DFT results

HSE06-D3(BJ)//r2SCAN+rVV10 gives the reaction Ge2H6(g) → GeH3* + GeH3* (dissociative adsorption) at the two atoms of one dimer (bare Si and bare Si) on Si(001)-(2×1) with all other surface sites capped by Cl (A = 2.36 nm² per surface cell) (remark: not checked against measurements) an adsorption energy before reaction (negative if bound) of -0.97 eV and a reaction energy (from the separated reactants to the product) of -2.89 eV.
HSE06-D3(BJ)//r2SCAN+rVV10 predicts that the etch step PF3(g) → F (on 1 Hf) + PF2 (on 2 Hf and 1 O) (PF3 breaking its P-F bond) on bare monoclinic HfO2(-111) (1.31 nm² cell) (remark: not checked against measurements; the path starts from an adduct) has an adsorption energy before reaction (negative if bound) of -1.38 eV.
r2SCAN+rVV10 predicts that the reaction O-H* + SiCl4 → O-SiCl3* + HCl (first ligand exchange) on hydroxylated monoclinic ZrO2(-111) surface with a bridging OH density of 4.5 nm⁻² (A = 1.33 nm² per surface cell) (remark: not checked against measurements) has an adsorption energy before reaction (negative if bound) of -1.91 eV, a reaction energy (from the separated reactants to the separated products) of -1.13 eV and a reaction energy (from the separated reactants to the separated products, at the best site found) of -1.20 eV.
HSE06-D3(BJ)//r2SCAN+rVV10 gives the reaction Ge2H6(g) → Ge2H5* + H* (dissociative adsorption) at the two atoms of one dimer (bare Ge and bare Ge) on clean Ge(001)-2×1 (2.56 nm² cell) (remark: not checked against measurements) an adsorption energy before reaction (negative if bound) of -0.79 eV and a reaction energy (from the separated reactants to the product) of -2.13 eV.
ωB97M-V//r2SCAN+rVV10 gives the reaction O-H* + Hf(NEtMe)4 → O-Hf(NEtMe)3* + HNEtMe (first ligand exchange) on SiO2(101) surface (α-cristobalite) bearing 4.9 OH/nm² as single silanols (A = 1.63 nm² per surface cell) (remark: not checked against measurements) an adsorption energy before reaction (negative if bound) of -1.16 eV and a reaction energy (from the separated reactants to the separated products, at the best site found) of -2.09 eV.
rev-vdW-DF2//r2SCAN+rVV10 predicts that the ligand transfer O* + SOCl2 → O-SOCl* + Cl*, which hands Cl to a top Ti atom (originally bonded to 5 O) on unmodified anatase TiO2(101) (surface area of 1.55 nm² per cell) (remark: not checked against measurements) has an adsorption energy before reaction (negative if bound) of -0.66 eV, a reaction energy (from the separated reactants to the product) of -1.04 eV and a reaction energy (from the separated reactants to the product, at the best site found) of -1.58 eV.
HSE06-D3(BJ)//r2SCAN+rVV10 with a ωB97M-V cluster correction predicts that the etch step (*N)2(*NH)SiF + HCl(g) → (*N)2SiClF···*NH2 (HCl adding across the Si-N back bond (to *NH)) on β-Si3N4(0001) with 6.0 OH and 6.0 NH per nm² (1.50 nm² cell) (remark: not checked against measurements; the surface is metastable, as it has a lower form) has an adsorption energy before reaction (negative if bound) of -0.23 eV and a reaction energy (from the separated reactants to the product) of 0.89 eV.
HSE06-D3(BJ)//r2SCAN+rVV10 predicts that the reaction Si-H* + AlMe2(OiPr) → Si-AlMe(OiPr)* + CH4 (ligand exchange on a hydrogen-ended surface) on Si0.5Ge0.5(100)-(2×1) slab whose dimer atoms each carry one H (A = 1.22 nm² per surface cell) (remark: not checked against measurements; one random arrangement of the alloy) has an adsorption energy before reaction (negative if bound) of -0.71 eV, a reaction energy (from the separated reactants to the separated products) of -0.99 eV, a reaction energy (from the separated reactants to the adsorbed products, before desorption) of -1.22 eV and a desorption energy of the gaseous product of 0.23 eV.
r2SCAN+rVV10 gives the ligand transfer O* + Htfac → O-H* + tfac* (tfac = trifluoroacetylacetonate), which hands tfac to a top In atom (originally bonded to 5 O) on bare bixbyite-type In2O3(111) (surface area of 1.78 nm² per cell) (remark: not checked against measurements) an adsorption energy before reaction (negative if bound) of -1.39 eV, a reaction energy (from the separated reactants to the product) of -1.58 eV and a reaction energy (from the separated reactants to the product, in the surface's lowest form found) of -2.27 eV.
RPBE//r2SCAN+rVV10 predicts that the reaction O-H* + SiH3(NiPr2) → O-SiH3* + HNiPr2 (first ligand exchange) on amorphous InGaZnO4 with 6.9×10¹⁴ OH/cm² (A = 1.16 nm² per surface cell) (remark: not checked against measurements; one patch of a glass that a learned potential made) has an adsorption energy before reaction (negative if bound) of 0.57 eV, a reaction energy (from the separated reactants to the separated products) of -0.62 eV and a reaction energy (from the separated reactants to the separated products, at the best site found) of -0.71 eV.
r2SCAN+rVV10 predicts that the etch step *PH + HF(g) → F (on 2 In) + *PH-H (HF splitting its H-F bond) on InP(100)-(2×2), ending in P dimers with one H each (surface area of 1.39 nm² per cell) (remark: not checked against measurements) has an adsorption energy before reaction (negative if bound) of -0.38 eV and a reaction energy (from the separated reactants to the product) of -0.66 eV.
RPBE//r2SCAN+rVV10 predicts that the etch step *Al + *OH + HF(g) → *Al-F + H2O(g) (HF turning OH into H2O) on hydroxyl-covered alpha-Al2O3(0001) with 15.3 OH groups per square nanometer in bridging positions (surface area of 1.37 nm² per cell) (remark: not checked against measurements) has an adsorption energy before reaction (negative if bound) of -0.57 eV, a reaction energy (from the separated reactants to the separated products) of -0.77 eV, a reaction energy (from the separated reactants to the separated products, at the best site found) of -0.83 eV, a reaction energy (from the separated reactants to the adsorbed products, before desorption) of -1.02 eV and a desorption energy of the gaseous product of 0.24 eV.